Computed values

The Zr–F complex (Zr_{In}–Fᵢ) in c-In₂O₃ (charge +1, spin 1/2, on the In site with 6 O at a mean 2.19 Å, about C1 symmetry, nucleus: In with 6 O at 2.11 to 2.22 Å, 4.67 Å from the atom with the most spin) was studied in PBEsol on HSE06 geometries (remark: a lower, rearranged state exists; the isotropic part lacks core polarization), where its Fermi contact hyperfine parameter a of ¹¹⁵In equals -25.4 MHz and its b(¹¹⁵In) (A∥ = a + 2b) equals 1.60 MHz.